formula  symmetry  theory  total magnetic moment per atom [Bohr magnetons per atom]
HgZn6BeTe8  P-42m, no. 111  r²SCAN+rVV10  0.00
MgHfIr2  Fm-3m, no. 225  DFT (r2SCAN)  0.00